Simulation summary

Q: What does HSE06, of the electrons alone, at long wavelengths give for CsPb2Nb3O10 in No. 123?
A: The optical anisotropy Δn is 0.187 and the n is 2.174.

Q: What does r2SCAN+rVV10 give for LaCuP2 in No. 139?
A: The majority-minus-minority spin polarisation of the current is 0.0 %, the Fermi velocity (RMS average) is 8.77 10⁵ m/s, the lowest intraband plasma frequency over all polarization directions is 1.00 eV, the resistivity–mean free path product is 21.4 10⁻¹⁶ Ω m², the ρλ along the best axis is 14.6 10⁻¹⁶ Ω m² and the resistivity scaling figure of merit ρ_0 × λ (worst axis) is 363.8 10⁻¹⁶ Ω m².

Task: estimate the PBEsol+DMFT at 600 K with a fixed double counting, paramagnetic result for Heusler Ru2MnSi (double counting: fixed, kelvin: 600).
Answer: DMFT gap in the paramagnetic phase 0.0 eV, maximum persistent local moment μ_loc (one Cartesian component, paramagnetic DMFT) 3.1 μB and largest DMFT instantaneous local moment m_inst along the spin quantisation axis 3.38 μB

Q: What does r²SCAN give for LaPd2Si2 in No. 139?
A: The cell volume per atom is 18.3 Å3/atom.

Q: What does time-dependent LDA give for SiP2 in No. 113?
A: The main EELS peak energy (TDDFT) is 18.0 eV.

Q: What does r²SCAN give for SrPt2B2C in No. 139?
A: The magnetization M is 0.00 Bohr magnetons per atom.

Q: What does r2SCAN+rVV10 give for Y2O2(O2) in No. 12?
A: The magnetization M is 0.00 Bohr magnetons per atom.

Q: What does G₀W₀@r2SCAN give for ordered Hf0.5Zr0.5O2 in No. 7?
A: The min. E_g^dir (G0W0, r2SCAN start) is 6.32 eV and the G₀W₀/r²SCAN gap difference E_g(direct) − E_g(fundamental) is 0.28 eV.

Task: estimate the r²SCAN result for BaTe4O12 in Im-3.
Answer: magnetization M 0.00 Bohr magnetons per atom

Q: What does r2SCAN+rVV10 give for Cs3Li2SnAs3 in No. 189?
A: The formation enthalpy is -0.62 eV per atom.

Task: estimate the r2SCAN+rVV10 result for Cs2NiSb2 in No. 65 (remark: the magnetic order is undecided).
Answer: largest site-resolved magnetic moment 0.46 μB, J_s 0.00 T, Fermi-level spin polarization magnitude 0.0 % and magnetic energy difference ΔE = E_other − E_FM (lowest-energy other order) -3 meV per magnetic atom

Q: What does r²SCAN give for BaSc2Si3O10 in P21/m?
A: The magnetization M is 0.00 Bohr magnetons per atom.

Q: What does r²SCAN give for AlTi2N3 in No. 139?
A: The cell volume per atom is 9.1 Å3/atom.

Q: What does HSE give for RbLaO2 in No. 166?
A: The formation enthalpy is -2.65 eV per atom.

Q: What does r²SCAN give for SmTh in Fd-3m (remark: 4f moments left out)?
A: The magnetization M is 0.00 Bohr magnetons per atom.

Task: estimate the r²SCAN result for Y2TcH6 in No. 225 (remark: the magnetic order is undecided).
Answer: magnetization M 0.06 Bohr magnetons per atom

Q: What does GGA-PBEsol give for Sr2RuRh4B4 in Fmmm?
A: The magnetization M is 0.00 Bohr magnetons per atom.

Task: estimate the r2SCAN+rVV10 result for umangite (Cu3Se2) (remark: the magnetic order is undecided).
Answer: magnetization M 0.11 Bohr magnetons per atom

Task: estimate the r²SCAN result for K2PdSe2 in No. 36.
Answer: cell volume per atom 27.9 Å3/atom

Task: estimate the GGA-PBEsol result for ordered Mg0.5Hg0.25Cd0.25 in No. 25.
Answer: electron-phonon resistivity at 300 K 7.0 micro-ohm cm

Q: What does r2SCAN+rVV10 give for NbReO6 in R3?
A: The ρ is 5.99 g/cc, the energy relative to competing phases is 15 meV/atom and the E_coh per atom is 6.18 eV per atom.

Q: What does HSE give for K2Mg3SiAs4 in No. 21?
A: The theoretical energy band gap is 1.59 eV.

Q: What does HSE give for Rb3H2(OH) in No. 10?
A: The theoretical energy band gap is 4.33 eV.

Task: estimate the PBEsol, harmonic result for ZrMoGe in No. 62 (element: Ge).
Answer: softest optical mode frequency at q = 0 in GGA-PBEsol (negative if unstable) 104 cm⁻¹, GGA-PBEsol frequency of the top Gamma-point phonon excluding the LO shift 302 cm⁻¹, lowest cell-doubling zone-boundary phonon frequency from PBEsol (imaginary frequencies given as negative) 66 cm⁻¹, PBEsol frequency of the most unstable phonon mode (negative, or 0 if no mode is unstable) 0 cm⁻¹, highest phonon frequency calculated with PBEsol 302 cm⁻¹ and mean vibrational frequency calculated with the PBEsol functional 192 cm⁻¹

Q: What does GGA-PBEsol give for Sc2Rh3In in No. 164?
A: The cell volume per atom is 16.1 Å3/atom.

Task: estimate the r2SCAN+rVV10 result for Cu2Ga2Te3S in Fmm2.
Answer: ρ 5.77 g/cc, energy relative to competing phases 38 meV/atom and E_coh per atom 3.49 eV per atom

Q: What does linear response in PBEsol give for SrYIr4 in No. 216?
A: The electron-phonon coupling constant is 1.43.

Task: estimate the r²SCAN result for B4 MgSe.
Answer: high-frequency dielectric constant 4.24
Measurements on MgSe (rock salt, Fm-3m) find an electronic permittivity of 5.9.

Q: What does r²SCAN give for Li3AlGe in R3m?
A: The fraction of incident solar radiation absorbed by a flat surface is 49 %, the plasmonic quality factor −ε_1/ε_2 at 250 nm is 1.36, the optical reflectance for 250 nm light is 69 % and the daylight transmittance at a film thickness of 10 nm is 18 %.

Q: What does r2SCAN, of the electrons alone, at long wavelengths give for TaO2(CNO) in No. 12?
A: The optical anisotropy Δn is 0.326 and the n is 2.062.

Task: estimate the rev-vdW-DF2 result for NbOBr2 in No. 2.
Answer: formation enthalpy -1.64 eV per atom

Q: What does r²SCAN give for AcHO in No. 129?
A: The magnetization M is 0.00 Bohr magnetons per atom.